{"formula": "Cu2Y2Mg", "sg": "P4/mbm", "case": "neutral Y interstitial, 30-atom cell", "xc": "HISS", "D(E) averaged from about 0.4 eV below to about 0.4 eV above EF [states/eV per atom]": 0.564}
{"formula": "Ga9Hf2Sc", "sg": "P4/mmm", "case": "neutral Sc interstitial, 48-atom cell", "xc": "HISS", "D(E) averaged from about 0.4 eV below to about 0.4 eV above EF [states/eV per atom]": 0.291}
{"formula": "TiZr2TaSe8", "sg": "C2/m", "xc": "HSE06+D3(BJ)", "D(E) averaged from about 0.4 eV below to about 0.4 eV above EF [states/eV per atom]": 0.253}
{"formula": "AlAg5", "sg": "P4/mmm", "case": "neutral Ag vacancy (site 3 of 3), 24-atom cell", "xc": "r2SCAN meta-GGA", "D(E) averaged from about 0.4 eV below to about 0.4 eV above EF [states/eV per atom]": 0.288}
{"formula": "Pt18Ge11As", "sg": "Amm2", "xc": "HSE06 hybrid DFT", "D(E) averaged from about 0.4 eV below to about 0.4 eV above EF [states/eV per atom]": 0.305}
{"formula": "CaCu11Si", "sg": "P-1", "xc": "GGA-PBEsol", "D(E) averaged from about 0.4 eV below to about 0.4 eV above EF [states/eV per atom]": 0.326}
{"formula": "TaZr5Ge4", "sg": "P4/m", "case": "Sb atom occupying a Ge lattice site, 1 in 12", "xc": "GGA-PBEsol", "D(E) averaged from about 0.4 eV below to about 0.4 eV above EF [states/eV per atom]": 0.608}
{"formula": "TaMoAs2", "sg": "P-3m1", "case": "Ti substituting for Mo, 1 in 9", "xc": "r2SCAN meta-GGA", "D(E) averaged from about 0.4 eV below to about 0.4 eV above EF [states/eV per atom]": 0.416}
{"formula": "Mo2W3Ta3", "sg": "Amm2", "case": "Ti atom occupying a Ta lattice site (next to 2 Mo, 2 Ta and 4 W), 1 in 12", "xc": "r2SCAN meta-GGA", "D(E) averaged from about 0.4 eV below to about 0.4 eV above EF [states/eV per atom]": 0.640}
{"formula": "Au4Sc2MgSr", "sg": "R-3m", "xc": "r²SCAN+SOC", "D(E) averaged from about 0.4 eV below to about 0.4 eV above EF [states/eV per atom]": 0.544}
{"formula": "AgPdPt2Sc4", "sg": "R-3m", "case": "neutral Sc on the Pt site, 32-atom cell", "xc": "r2SCAN meta-GGA", "D(E) averaged from about 0.4 eV below to about 0.4 eV above EF [states/eV per atom]": 0.734}
{"formula": "Cu3RhCo2Zr3Si6", "sg": "F222", "xc": "GGA-PBEsol", "D(E) averaged from about 0.4 eV below to about 0.4 eV above EF [states/eV per atom]": 0.599, "mixing enthalpy with respect to I-4m2 ZrRhCuSi2 and I-4m2 ZrCoCuSi2 [meV/atom]": 2.660}
{"formula": "Co2LaSiP", "sg": "I4mm", "case": "neutral P vacancy, 25-atom cell", "xc": "HSE06 hybrid DFT", "D(E) averaged from about 0.4 eV below to about 0.4 eV above EF [states/eV per atom]": 0.350, "spin polarization near the Fermi level [%]": 5.11, "total magnetic moment per cell [Bohr magnetons]": 13.22, "largest atomic spin magnetic moment [Bohr magnetons]": 1.599}
{"formula": "Mo2W3Ta", "sg": "P4/mmm", "xc": "HSE06 hybrid DFT", "D(E) averaged from about 0.4 eV below to about 0.4 eV above EF [states/eV per atom]": 0.342}
{"formula": "Ca5Si2Bi", "sg": "Fmmm", "case": "neutral Ca vacancy (9-fold site), 32-atom cell", "xc": "r2SCAN meta-GGA", "D(E) averaged from about 0.4 eV below to about 0.4 eV above EF [states/eV per atom]": 0.245}
{"formula": "Ni2Se3", "sg": "R-3c", "xc": "HSE06 hybrid DFT", "D(E) averaged from about 0.4 eV below to about 0.4 eV above EF [states/eV per atom]": 0.431}
{"formula": "Al3Ta5", "sg": "Fmmm", "case": "neutral B interstitial defect, 32-atom cell", "xc": "SCAN", "D(E) averaged from about 0.4 eV below to about 0.4 eV above EF [states/eV per atom]": 0.474}
{"formula": "InCu4Au", "sg": "F-43m", "case": "Pb atom occupying an In lattice site, 1 in 4", "xc": "DFT-LDA", "D(E) averaged from about 0.4 eV below to about 0.4 eV above EF [states/eV per atom]": 0.344}
{"formula": "Rh3Y2Ge", "sg": "R-3m", "xc": "r²SCAN+SOC", "D(E) averaged from about 0.4 eV below to about 0.4 eV above EF [states/eV per atom]": 0.509}
{"formula": "Sn2Si9C", "sg": "P3m1", "case": "neutral Si interstitial, 36-atom cell", "xc": "HSE06 hybrid DFT", "D(E) averaged from about 0.4 eV below to about 0.4 eV above EF [states/eV per atom]": 0.077}
{"formula": "ordered Zr0.5Ti0.5Te0.5SeS0.5", "sg": "P2/m", "xc": "rev-vdW-DF2", "D(E) averaged from about 0.4 eV below to about 0.4 eV above EF [states/eV per atom]": 0.344, "mixing enthalpy with respect to P2/m ZrTiSe2S2 and P2/m ZrTiTe2Se2 [meV/atom]": 5.975}
{"formula": "Sn2Al2GaRhSc3", "sg": "Amm2", "xc": "AM05", "D(E) averaged from about 0.4 eV below to about 0.4 eV above EF [states/eV per atom]": 0.391}
{"formula": "NiB", "sg": "Cmcm", "case": "neutral He interstitial defect, 24-atom cell", "xc": "r2SCAN meta-GGA", "D(E) averaged from about 0.4 eV below to about 0.4 eV above EF [states/eV per atom]": 0.288}
{"formula": "Al2Mo5Ti", "sg": "P-4m2", "xc": "vdW-DF2", "D(E) averaged from about 0.4 eV below to about 0.4 eV above EF [states/eV per atom]": 0.678}
{"formula": "Ni2LaSi2", "sg": "P4/nmm", "case": "neutral Si on the Ni site (4-fold site), 30-atom cell", "xc": "r²SCAN+rVV10", "D(E) averaged from about 0.4 eV below to about 0.4 eV above EF [states/eV per atom]": 0.491}
{"formula": "orthorhombic CoLa2O4", "sg": "Cmce", "case": "P atom occupying an O lattice site (6-fold site), 1 in 16", "xc": "GGA-PBEsol", "D(E) averaged from about 0.4 eV below to about 0.4 eV above EF [states/eV per atom]": 0.344, "spin polarization near the Fermi level [%]": -45.83, "largest atomic spin magnetic moment [Bohr magnetons]": 1.554}
{"formula": "Co2Ti2Y", "sg": "I4/mmm", "case": "Cu atom occupying a Co lattice site, 1 in 10", "xc": "r²SCAN+rVV10", "D(E) averaged from about 0.4 eV below to about 0.4 eV above EF [states/eV per atom]": 0.744}
{"formula": "SnYMg14", "sg": "Amm2", "case": "Cd atom occupying a Mg lattice site (site 4 of 7), 1 in 42", "xc": "r²SCAN+D3(BJ)-ATM", "D(E) averaged from about 0.4 eV below to about 0.4 eV above EF [states/eV per atom]": 0.431}
{"formula": "CoCrGe", "sg": "P6_3/mmc", "xc": "HSE06 hybrid DFT", "D(E) averaged from about 0.4 eV below to about 0.4 eV above EF [states/eV per atom]": 0.480, "spin polarization near the Fermi level [%]": -13.23, "largest atomic spin magnetic moment [Bohr magnetons]": 3.365}
{"formula": "Y5S7", "sg": "C2/m", "case": "P atom occupying a S lattice site (site 2 of 4), 1 in 21", "xc": "r2SCAN meta-GGA", "D(E) averaged from about 0.4 eV below to about 0.4 eV above EF [states/eV per atom]": 0.126}
{"formula": "GaAg8", "sg": "I4/mmm", "case": "neutral H interstitial defect, 27-atom cell", "xc": "r²SCAN+rVV10", "D(E) averaged from about 0.4 eV below to about 0.4 eV above EF [states/eV per atom]": 0.243}
{"formula": "Hf2SiAsTe2", "case": "2D sheet", "xc": "TM", "remark": "doubtful", "D(E) averaged from about 0.4 eV below to about 0.4 eV above EF [states/eV per atom]": 0.253}